ZrSi2CGe2 (space group #156) by PW91 (remark: doubtful: it includes the strain energy of another functional's geometry) => formation energy per atom 0.16 eV/atom
Pt4GeSi3 (space group #160) by PBE => formation energy per atom -0.48 eV/atom
NiCu2Hg (space group #123) by PBEsol => formation energy per atom 0.08 eV/atom
TiMoH (space group Cm) by revPBE => formation energy per atom -0.09 eV/atom